First-principles data

With HSE06, we obtain for an O vacancy in a stack of orthorhombic Hf0.5Zr0.5O2 between TiN(111) electrodes (N = 6.3×10¹³ cm⁻², 1.1 Å from the electrode's outermost plane at interface 1, site with 3 Ti and 1 Zr bonds) (remark: one site in one model; the oxide holds a little charge at the Fermi level; run without spin; only its sign was checked against measurements) an electron barrier shift (positive for an increase in effective work function) of -0.03 eV.
Calculations on interstitial fluorine in an amorphous HfO2 stack between TiN(001) electrodes, enriched by 5.2 O per nm² (interface #1, 2.5 Å from the electrode's outermost atomic layer, 8.6×10¹³/cm²) with HSE06 (remark: one site in one model; includes a wider rearrangement of the stack; only its sign was checked against measurements) yield an electron barrier shift (positive for an increase in effective work function) of 0.02 eV.
Calculations on interstitial H in a stack of monoclinic HfO2(010) between Mo(110) electrodes with 5.6 more O per nm² (inside the monoclinic HfO2 film, 4.1 Å off the outer plane of electrode atoms at interface no. 1, 9.4×10¹³ defects per square centimeter) with HSE06 (remark: one site in one model; the defect moves or rebonds away from this site; only its sign was checked against measurements) yield an electron barrier shift (positive for an increase in effective work function) of 0.01 eV.
With LAK, we obtain for N_O in a stack of (001)-oriented m-HfO2 between (001)-oriented TaN electrodes (N = 7.5×10¹³ cm⁻², 2.1 Å from the electrode's outermost plane at interface 1, site with 2 Hf and 1 Ta bonds) (remark: one site in one model; includes a wider rearrangement of the stack; only its sign was checked against measurements) an electron barrier shift (positive for an increase in effective work function) of -0.29 eV.
With HSE06, we obtain for Hf-site Al in O-enriched W(110)/m-HfO2(010)/W(110) (+5.6 O/nm²) (6-fold O-coordinated site in m-HfO2, 3.0 Å from the electrode's outermost plane at interface 1, 9.4×10¹³ cm⁻²) (remark: one site in one model; another form of the defect shifts it differently; only its sign was checked against measurements) an electron barrier shift (positive for an increase in effective work function) of 0.12 eV.
Calculations on F on O's site in a stack of monoclinic HfO2(010) between Pt(111) electrodes (2.4 Å from the electrode's outer plane at interface 1, at a site bonded to 2 Hf + 1 Pt, 9.4×10¹³ per cm²) with LAK (remark: one site in one model; run without spin; only its sign was checked against measurements) yield an electron barrier shift (positive for an increase in effective work function) of -0.14 eV.
Calculations on Al on N's site in a stack of amorphous HfO2 and amorphous SiO2 between TiN(001) electrodes with 1.7 more O per nm² (2.3 Å from the electrode's outer plane at interface 1 (with the amorphous HfO2), at a site bonded to 5 Ti, 8.6×10¹³ per cm²) with r²SCAN (remark: one site in one model; the defect moves or rebonds away from this site; includes another atom's leaving its site; includes a wider rearrangement of the stack; only its sign was checked against measurements) yield an electron barrier shift (positive for an increase in effective work function) of -0.25 eV.
Calculations on substitutional F on the N site in the TiN(001)/m-ZrO2(010)/TiN(001) MIM stack, O-rich by 5.5 per nm² (electrode surface layer at interface 1, local coordination 5×Ti, areal concentration 9.2×10¹³ cm⁻²) with LAK (remark: one site in one model; only its sign was checked against measurements) yield an electron barrier shift (positive for an increase in effective work function) of -0.04 eV.
With GGA-PBEsol, we obtain for O on N's site in a stack of amorphous Al2O3 between TiN(001) electrodes with 5.2 more O per nm² (in the electrode's outer plane at interface 1, at a site bonded to 5 Ti, 8.6×10¹³ per cm²) (remark: one site in one model; only its sign was checked against measurements) an electron barrier shift (positive for an increase in effective work function) of -0.06 eV.
Calculations on V_O in an Mo(110)/a-Al2O3/Mo(110) stack with 6.2 extra O atoms per nm² (N = 8.9×10¹³ cm⁻², 1.2 Å from the electrode's outermost plane at interface 1, site with 1 Al and 3 Mo bonds) with r²SCAN (remark: one site in one model; only its sign was checked against measurements) yield an electron barrier shift (positive for an increase in effective work function) of -0.03 eV.
Calculations on O interstitial in an O-enriched TaN(001)/a-Al2O3/TaN(001) stack (+4.8 O/nm²) (at a depth of 3.3 Å into the electrode from interface 1, 8.0×10¹³ cm⁻²) with GGA-PBEsol (remark: one site in one model; only its sign was checked against measurements) yield an electron barrier shift (positive for an increase in effective work function) of -0.01 eV.
With GGA-PBEsol, we obtain for interstitial B in a stack of amorphous SiO2 between Mo(110) electrodes with 1.8 more O per nm² (interface #1, 1.7 Å from the electrode's outermost atomic layer, 8.9×10¹³/cm²) (remark: one site in one model; includes a wider rearrangement of the stack; another form of the defect shifts it differently; only its sign was checked against measurements) an electron barrier shift (positive for an increase in effective work function) of -0.24 eV.